| Formula | Case | Theory | Remark | Enthalpy difference with respect to the I-43d structure [meV per atom] |
|---|---|---|---|---|
| cubic Si$_{3}$N$_{4}$ | at 4 GPa | rSCAN | doubtful: it includes the strain energy of another functional's geometry | 32.47 |